DFT results

Task: estimate the PBEsol+DMFT result for the (11-20) surface of TaNb2VN4 (space group P-6m2) (7.2 Å film).
Answer: largest persistent d-electron local moment in the paramagnet 0.716 Bohr magnetons, largest instantaneous d-shell magnetic moment 1.855 Bohr magnetons and quasiparticle mass enhancement factor m*/mb 1.326

Task: estimate the r2SCAN result for Ti3C (space group Immm).
Answer: electronic DOS in a window of about ±0.4 eV centered on the Fermi energy 0.840 states/eV per atom

Q: What does r²SCAN+D4 give for the (010) surface of K2AgAuS2 (space group C2/m) (12.6 Å film)?
A: The electron affinity is 2.25 eV.

Q: What does HSE06 give for the HfIrIn(10-10) surface (space group P-62m) (slab thickness = 22.1 Å)?
A: The electronic DOS in a window of about ±0.2 eV centered on the Fermi energy is 0.178 states/eV per atom.

Task: estimate the r2SCAN result for the NiAgCu2In2(11-20) surface (space group P3m1) (slab thickness = 4.4 Å).
Answer: surface formation energy 0.93 J m⁻²

Task: estimate the HSE06 result for Mn substituting for Mo in TiMo2 (space group Fd-3m) (1 in 16).
Answer: substitution energy 1.71 eV

Q: What does r2SCAN give for a neutral vacancy on the Hf sublattice (V(Hf)) in SrHfIr2Al (space group I-4m2) (calculated in a cell of 25 atoms)?
A: The average displacement of first-nearest-neighbor atoms away from the defect site is 0.007 Å and the maximum change in position of a host atom is 0.132 Å.

In experiments on bulk BaO (NaCl type, Fm-3m), the smallest direct gap is 3.98 eV (single crystal, 2 K, direct gap at X point).
Task: estimate the HSE06 result for the NiAs-type BaO(10-10) surface (slab thickness = 16.2 Å).
Answer: calculated lowest direct band-gap energy E_dir 1.749 eV